First-principles data

## near-interfacial V_O in an amorphous Al$_{2}$O$_{3}$/In$_{3}$GaZn$_{2}$O$_{8}$ bilayer, both layers amorphous, 6.8 Å from interface 1 in a-In$_{3}$GaZn$_{2}$O$_{8}$, coordinated by 1 Ga, 1 In and 2 Zn
HSE06 results
remark: one site in one model; a metastable level; the glass itself may hold the carrier; includes a wider rearrangement of the stack; not converged with the cell's size; this method missed its lab check
(+1/0) charge transition level above the a-In$_{3}$GaZn$_{2}$O$_{8}$ VBM: 2.08 eV
E$_{c}$ − E(+1/0), amorphous In$_{3}$GaZn$_{2}$O$_{8}$: 0.18 eV
(+1/0) charge transition level above the a-Al$_{2}$O$_{3}$ VBM: 1.96 eV
E$_{c}$ − E(+1/0), amorphous Al$_{2}$O$_{3}$: 3.48 eV

## Hf-site Zn near the a-HfO$_{2}$/a-In$_{3}$GaZn$_{2}$O$_{8}$ interface, a-HfO$_{2}$ side, 5.8 Å from interface 2, site with 6 O nearest neighbors
HSE06 results
remark: one site in one model; a metastable level; this method missed its lab check
(0/-1) charge transition level above the a-In$_{3}$GaZn$_{2}$O$_{8}$ VBM: 1.42 eV
E$_{c}$ − E(0/-1), amorphous In$_{3}$GaZn$_{2}$O$_{8}$: 0.84 eV
(0/-1) charge transition level above the a-HfO$_{2}$ VBM: 1.33 eV
E$_{c}$ − E(0/-1), amorphous HfO$_{2}$: 4.23 eV
(-1/-2) charge transition level above the a-In$_{3}$GaZn$_{2}$O$_{8}$ VBM: 1.17 eV
E$_{c}$ − E(-1/-2), amorphous In$_{3}$GaZn$_{2}$O$_{8}$: 1.09 eV